{"formula": "(010) PtNiSi2 surface", "sg": "No. 26", "case": "slab thickness = 5.9 Å", "xc": "PBEsol", "electronic DOS in a window of about ±0.2 eV centered on the Fermi energy [states/eV per atom]": 0.637}
{"formula": "(100) LiTiO2 surface", "sg": "No. 141", "case": "slab thickness = 6.1 Å", "xc": "PBEsol", "workfunction [eV]": 2.60}
{"formula": "GaAlAs2", "sg": "Pmn21", "case": "Sn substituting for Ga, 1 in 8", "xc": "PBEsol", "remark": "doubtful: it includes the strain energy of another functional's geometry", "substitution energy E_sub [eV]": 1.44}
{"formula": "(101) KFe2As2 surface", "sg": "No. 139", "case": "slab thickness = 7.2 Å", "xc": "PBEsol", "workfunction [eV]": 3.73}